At the r2SCAN meta-GGA level, orthorhombic CNZr2 (Pmma, no. 51) shows a ρ(300 K) of 42.7 μΩ·cm. According to DFT (PBEsol), Nb2TiAu2 (I4/mmm) has a ρ(300 K) of 39.3 μΩ·cm.